Computed values

Calculations on RbF3 in P212121 with HSE06 yield a computed least direct gap of 4.34 eV.
Calculations on InGeCl3 in R3c with HSE06 yield a computed least direct gap of 4.37 eV.
Calculations on Ta2Zn4O9 in P-3c1 with HSE06 yield a computed least direct gap of 4.90 eV, a computed band gap with spin-orbit coupling of 4.80 eV, a density of 7.73 g/cm³ and an energy above competing phases of 49 meV/atom.
With HSE06, we obtain for half-Heusler TiPdSn in F-43m a computed least direct gap of 1.65 eV and a computed band gap with spin-orbit coupling of 0.71 eV.